DFT results

| formula | case | functional | remark | result |
|---|---|---|---|---|
| thermal ALD, film: MoSi$_2$, starting surface: tetragonal MoSi$_2$(112), Si-terminated, pulse sequence: MoI$_4$, Si$_2$H$_6$ | doses: 10 Pa for 2 s then 100 Pa for 10 s, with 5 s purges | a mean-field microkinetic model on rev-vdW-DF2 (worse than guessing on published processes) | this model missed its lab check; growth from the precursor alone may be false; some by-products' volatility is assumed; saturation is unsure, as dense layers rebuild the surface; unlimited, CVD-like growth from an endless supply of gas, with solid MoI2 favoured; the amount may depend on the film's assumed reach | net GPC (Mo, 400 °C) 32 atoms/nm²; net GPC (Si, 400 °C) 65 atoms/nm² |
| two-step (AB) thermal ALD of Mo on single-crystal Mo(321), A = MoOCl$_4$, B = B$_2$H$_6$ | doses: 10 Pa for 2 s then 100 Pa for 10 s, with 5 s purges | a mean-field microkinetic model on rev-vdW-DF2 (worse than guessing on published processes) | this model missed its lab check; every site acts as a step edge in the model; saturation is unsure, as dense layers rebuild the surface; no growth of Mo, with solid B2O3 favoured; that may be false, as this functional puts deposition too far uphill | net GPC (Mo, 100 °C) 0.00 atoms/nm² |
| thermally activated atomic layer deposition of Mo$_3$Si on the Si termination of Mo$_3$Si(110) by successive exposures to Mo[N(CH$_3$)$_2$]4, SiH$_4$ and then H$_2$ | doses: 10 Pa for 2 s then 100 Pa for 10 s then 100 Pa for 10 s, with 5 s purges | a mean-field microkinetic model on r²SCAN+rVV10//rev-vdW-DF2 (worse than guessing on published processes) | this model missed its lab check; growth from the precursor alone may be false; the model has no sink for the precursor's carbon, so any that stays limits growth; saturation is unsure, as dense layers rebuild the surface; self-limited growth, off the film's composition; the precursor alone deposits more if its residues can form a compound; growth that counts as self-limited may still rise with the dose | net GPC (Mo, 300 °C) 18 atoms/nm²; net GPC (Si, 300 °C) 36 atoms/nm²; net GPC (Mo, 400 °C) 6.6 atoms/nm²; net GPC (Si, 400 °C) 13 atoms/nm² |